Mn3Te4 (manganese telluride) (space group Fd-3m), transition: Curie | r²SCAN fit to orders (remark: from a doubtful fit) | mean-field Curie temperature by the fit to orders 608 K | Curie-Weiss temperature by the fit to orders 489 K | magnon bandwidth by the fit to orders 111 meV | spin-wave stiffness by the fit to orders 317 meV Å²